Simulation summary

1. Ag8Sn in #139: HSE12s computed band gap 0.00 eV
2. NaAlSe2 in #140, (100) facet, 7.5 Å film: HSE06 ionization potential 6.81 eV
3. MgY2Ga2 in #127: PET-OMAD-S (machine-learned potential) atomic volume 22.6 Å^3/atom
4. Na2UO4 in #55, calcium replacing sodium, 1 in 8: DD-RSH-CAM (remark: doubtful: the cells may be in different spin or electronic states, so their differences needn't come from the stated change) computed widest gap in the density of states around EF 3.272 eV, computed energy gap between occupied and unoccupied states 0.000 eV, largest atomic spin magnetic moment 0.297 μB
5. PtIn6 in #123, neutral indium vacancy (site 1 of 3), 28-atom cell, Pt-rich: r2SCAN+SOC formation enthalpy -0.23 eV
6. InAl2N3 in #146, neutral aluminum vacancy (site 2 of 2), 24-atom cell: DD-PBE0 computed energy gap between occupied and unoccupied states 0.969 eV, M_tot per cell 3 μB, largest atomic spin magnetic moment 0.622 μB
7. NaHClBr in Cm, (010) surface, 8.8 Å film: HSE06 computed lowest direct bandgap 5.539 eV
8. Si6CGe5 in #21, aluminum replacing silicon (next to 1 C), 1 in 12: TM computed energy gap between occupied and unoccupied states 0.000 eV
9. Fr2Na3LiP2 in #6: HSE06 atomic volume 31.1 Å^3/atom
10. CsSnF3 in #62, (010) facet, 4.5 Å film: LDA computed band gap 4.34 eV
11. In3Se in R-3m, (10-10) surface, 4.5 Å film: r2SCAN+D3(BJ) (remark: doubtful: it includes the strain energy of another functional's geometry) surface formation energy 0.49 J m-2
12. Hf2Ti2SSe7 in #156: LDA (remark: doubtful: the average over energy may be far from the value at the Fermi level itself, and can even change the other way) density of states within about 0.4 eV of the Fermi energy 0.289 states/eV per atom